BaTa3NbO6 (Pmmm) by SevenNet-l3i5 (machine-learned potential) -> ΔE_mix vs. P4/mmm BaNb4O6 and P4/mmm BaTa4O6 -14.33 meV atom⁻¹